DFT results

We ran DFT-HSE06 on Ti4InSnC2 (titanium indium tin carbide) in P-6m2, hexagonal and found that its average volume per atom is 14.7 Å³ per atom.

We ran DFT-PBEsol on intermetallic RhAl in P2_13, cubic and found that its isotropic aggregate VP is 6.295 km s⁻¹, its isotropic aggregate VS is 3.351 km s⁻¹ and its elastic Debye temperature θD is 466.5 K.